{"formula": "Mo₂RuTe₄", "sg": "P1̄", "case": "(001) surface, 14.1 Å thick film", "xc": "HSEsol", "valence band maximum below the vacuum level [eV]": 5.14}
{"formula": "ZrNbO₄", "sg": "I4₁md", "case": "(110) surface, 9.6 Å thick film", "xc": "MS1", "valence band maximum below the vacuum level [eV]": 3.99}
{"formula": "Rb₂AgPS₄", "sg": "P1̄", "case": "(100) surface, 11.5 Å thick film", "xc": "GGA-PBEsol", "valence band maximum below the vacuum level [eV]": 4.14}
{"formula": "CaPb₂O₂Cl₂", "case": "Sn on the Pb site (Sn_Pb) in a sheet, site fraction 1/10", "xc": "HSEsol", "remark": "doubtful", "valence band maximum below the vacuum level [eV]": 6.49}
{"formula": "Li2O", "sg": "Pnma", "case": "(010) surface, 9.3 Å film", "xc": "HSE", "valence band maximum below the vacuum level [eV]": 4.68}
{"formula": "MgHgTe2", "sg": "P3m1", "case": "(11-20) surface, 6.9 Å film", "xc": "HSE", "valence band maximum below the vacuum level [eV]": 5.88}
{"formula": "Ca₂AgAuAs₂", "case": "(112̄0) slab, ca. 9 Å thick", "xc": "LDA", "valence band maximum below the vacuum level [eV]": 4.20}
{"formula": "As₂O₃", "case": "Si on the As site (Si_As) (site 2 of 2) in a sheet, site fraction 1/8", "xc": "HSE", "remark": "doubtful", "valence band maximum below the vacuum level [eV]": 5.55}
{"formula": "Ga3Al2N2As3", "sg": "R3m", "case": "(11-20) surface, 7.3 Å film", "xc": "HSE", "valence band maximum below the vacuum level [eV]": 5.52}
{"formula": "Cs₂MoOBr₅", "sg": "I4mm", "case": "(100) surface, 7.5 Å thick film", "xc": "HISS", "valence band maximum below the vacuum level [eV]": 7.45}
{"formula": "BaSn₅Te₆", "sg": "C2/m", "case": "(010) surface, 20.4 Å thick film", "xc": "r²SCAN", "valence band maximum below the vacuum level [eV]": 4.93}
{"formula": "YCuOSe", "sg": "P4/nmm", "case": "(100) surface, 7.7 Å film", "xc": "HISS", "valence band maximum below the vacuum level [eV]": 4.41}
{"formula": "CaMnF₆", "sg": "C2/m", "case": "(010) surface, 5.7 Å thick film", "xc": "HSE", "valence band maximum below the vacuum level [eV]": 10.19}
{"formula": "RbAuC₂", "sg": "P4/mmm", "case": "(110) surface, 6.3 Å thick film", "xc": "GGA-PBEsol", "valence band maximum below the vacuum level [eV]": 4.75}
{"formula": "ZnAl2Se4", "sg": "I-42m", "case": "(101) surface, 14.6 Å film", "xc": "vdW-DF2", "valence band maximum below the vacuum level [eV]": 6.23}
{"formula": "Si₇C", "sg": "I4̄2m", "case": "(100) surface, 5.2 Å thick film", "xc": "r2SCAN+rVV10", "valence band maximum below the vacuum level [eV]": 4.50}